Calculated properties

At the r²SCAN level, K2InI5 (space group C2) shows a volume of 50.3 Å³/atom.